Task: estimate the r²SCAN+rVV10 result for a surface N atom (bonded to 2 Si, and to Hf of the adsorbate; 1.5 Å below the adsorbate-free surface's top heavy atom) beside the adsorbed product of the step N-HfCl2(NH2)* + NH3 → N-HfCl(NH2)2* + HCl (earlier: HfCl4 binds at N-H and loses Cl as HCl, then NH3 replaces the grafted group's Cl with NH2, releasing HCl) on Si3N4(0001) (β phase, NH2: 6.0 nm⁻², NH: 6.0 nm⁻²) (coverage 0.67 per nm²) (remark: the product may have lower forms).
Answer: bond length N-Si 1.69 Å and bond length N-Hf (to the adsorbate) 2.15 Å

Q: What does PBEsol at r²SCAN's lattice give for interstitial N paired with substitutional C in Si-I (charge +1, Cs symmetry)?
A: The bond length N-Si (the shortest at the defect, 64-site cell, one k-point) is 1.711 Å and the bond length C-Si (the shortest at the defect, 64-site cell, one k-point) is 1.878 Å.

Task: estimate the HSE06 at r²SCAN's lattice result for Ga on Si's site next to N on O's site in alpha-quartz SiO2 [P3221] (charge -1, C1 symmetry).
Answer: bond length N-Si (at the defect) 1.686 Å

Q: What does r²SCAN+rVV10 give for an N atom (bonded to 2 Si and Sn; one of 2 alike) of gaseous bis(bis(trimethylsilyl)amido)tin (Sn(hmds)2) (isolated molecule)?
A: The bond length N-Si is 1.74 Å and the bond length N-Sn is 2.09 Å.